compound & system & functional & remark & initial-state O 1s binding-energy shift (relative to its element's mean in the defect-free film) [eV] & initial-state O 1s binding-energy shift (relative to the same atom without the defect) [eV] \\
\hline
amorphous In-Ga oxide (In:Ga = 2:1) & O atom (bonded to 2 In and 1 Ga; to 3 In and 1 Ga without the defect; 3.03 Å from the defect) at interstitial H (charge +1; as a hydroxyl; nearest metals Ga at 2.5 Å, In at 2.7 Å, In at 2.8 Å, Ga at 3.1 Å and In at 3.1 Å) & r2SCAN & not checked against measurements; a learned potential made the glass; includes a lasting rearrangement of the glass; without the cell's charged background, about 0.2 eV higher per unit of positive charge; with the core hole its sign may differ & -0.16 & -0.05 \\
In-Zn-O in the amorphous phase (In:Zn at. ratio 5:1) & O atom (bonded to 4 In; 3.17 Å from the defect) at an O vacancy holding two H (charge +2; as one H on metal and a hydroxyl; the missing O was bonded to 3 In; nearest metals In at 2.0 Å, In at 2.1 Å, In at 2.3 Å, Zn at 3.4 Å and In at 3.6 Å) & r2SCAN & not checked against measurements; a learned potential made the glass; without the cell's charged background, about 0.2 eV higher per unit of positive charge; with the core hole its sign may differ & 0.28 & 0.27 \\